Computed values

We ran r²SCAN on Al3Sc (Pm-3m) (L12 structure, in biaxial tension in (111), equal strains in the plane, free along its normal) (remark: past the first instability in r2SCAN) and found that its E_strain at 24% biaxial strain is 623.3 meV/atom and its E_strain at 26% biaxial strain is 689.3 meV/atom.

We ran PBEsol on Co (Fm-3m) (under (111)[11-2] shear, all other stress components relaxed) (remark: past the first instability in PBEsol) and found that its energy increase ΔE relative to the unsheared crystal at 10.5% shear strain is 24.0 meV/atom, its energy increase ΔE relative to the unsheared crystal at 12.2% shear strain is 30.8 meV/atom, its energy increase ΔE relative to the unsheared crystal at 14% shear strain is 37.9 meV/atom, its energy increase ΔE relative to the unsheared crystal at 15.7% shear strain is 44.8 meV/atom, its energy increase ΔE relative to the unsheared crystal at 17.5% shear strain is 52.4 meV/atom and its energy increase ΔE relative to the unsheared crystal at 21% shear strain is 66.2 meV/atom.

When TeZn (F-43m) (under (111)[11-2] shear, all other stress components relaxed) is calculated with r²SCAN, the energy increase ΔE relative to the unsheared crystal at 1.4% shear strain is 0.3 meV/atom, the energy increase ΔE relative to the unsheared crystal at 3.5% shear strain is 2.1 meV/atom, the energy increase ΔE relative to the unsheared crystal at 7% shear strain is 8.1 meV/atom, the energy increase ΔE relative to the unsheared crystal at 10.5% shear strain is 17.5 meV/atom, the energy increase ΔE relative to the unsheared crystal at 14% shear strain is 29.8 meV/atom and the energy increase ΔE relative to the unsheared crystal at 17.5% shear strain is 44.6 meV/atom.

When InAs (F-43m) (in biaxial tension in (100), equal strains in the plane, free along its normal) is calculated with r²SCAN, the E_strain at 12% biaxial strain is 152.4 meV/atom, the E_strain at 14% biaxial strain is 198.5 meV/atom, the E_strain at 16% biaxial strain is 248.4 meV/atom, the E_strain at 18% biaxial strain is 300.8 meV/atom, the E_strain at 20% biaxial strain is 353.7 meV/atom and the E_strain at 21% biaxial strain is 380.0 meV/atom.

We ran r²SCAN on an ordered alloy with Al on 1 of 16 Ge sites in Ge (Fd-3m) (neutral Ge15Al cell of symmetry F-43m, in shear on (111) along [11-2], other stresses relaxed) and found that its energy increase ΔE relative to the unsheared crystal at 21% shear strain is 98.7 meV/atom, its energy increase ΔE relative to the unsheared crystal at 24.5% shear strain is 129.3 meV/atom, its energy increase ΔE relative to the unsheared crystal at 28% shear strain is 161.0 meV/atom, its energy increase ΔE relative to the unsheared crystal at 31.5% shear strain is 193.0 meV/atom and its energy increase ΔE relative to the unsheared crystal at 35% shear strain is 224.8 meV/atom.

We ran r²SCAN on OZn (P63mc) (wurtzite-type, uniaxial deformation normal to (11-20) without Poisson relaxation) and found that its strain energy at 18% tensile strain is 208.3 meV/atom.

We ran r²SCAN on ZrN (Fm-3m) (in uniaxial strain normal to (100), lateral lattice held) (remark: past the first instability in r2SCAN) and found that its strain energy at 12% tensile strain is 188.9 meV/atom, its strain energy at 15% tensile strain is 263.1 meV/atom and its strain energy at 18% tensile strain is 335.7 meV/atom.

When HfS2 (P-3m1) (1T phase, slip plane (0001), shear direction [2-1-10], remaining stresses relaxed to zero) is calculated with r2SCAN+rVV10 (remark: the indices depend on the axes' setting, which may be turned 180° about c from the usual one), the energy increase ΔE relative to the unsheared crystal at 1.4% shear strain is 0.1 meV/atom, the energy increase ΔE relative to the unsheared crystal at 3.5% shear strain is 0.8 meV/atom, the energy increase ΔE relative to the unsheared crystal at 5.2% shear strain is 1.8 meV/atom, the energy increase ΔE relative to the unsheared crystal at 6.1% shear strain is 2.3 meV/atom, the energy increase ΔE relative to the unsheared crystal at 7% shear strain is 2.9 meV/atom and the energy increase ΔE relative to the unsheared crystal at 8.4% shear strain is 4.0 meV/atom.